formula; symmetry; functional; remark; energy of mixing from Ag4Au4Al and Cu4Ag4Al in the Cm structure [meV/atom]
CuAg4Au3Al; Cm, monoclinic; LDA; doubtful: it includes the strain energy of another functional's geometry; -15.79